First-principles data

DFT (PBEsol) run on W2RuNi in No. 139 finished: directionally averaged resistivity–mean free path product = 8.771 10⁻¹⁶ Ω m², resistivity–mean free path product in the basal plane = 8.165 10⁻¹⁶ Ω m², ρλ figure of merit for c-axis transport = 10.30 10⁻¹⁶ Ω m², Poisson's ratio from the Hill-averaged bulk and shear moduli = 0.304, longitudinal wave velocity of the polycrystalline aggregate = 5.576 km/s, aggregate shear-wave velocity VS = 2.958 km/s
MS-B86bl run on Pt2Si in I4/mmm finished: electronic density of states near the Fermi level (within about 0.2 eV) = 0.249 states/eV per atom, average electron speed at the Fermi level = 10.44 10⁵ m/s, free-carrier plasma energy averaged over all directions = 7.226 eV, basal-plane Drude plasma energy ħω_p = 6.009 eV, c-axis unscreened plasma energy = 9.190 eV, directionally averaged resistivity–mean free path product = 10.93 10⁻¹⁶ Ω m²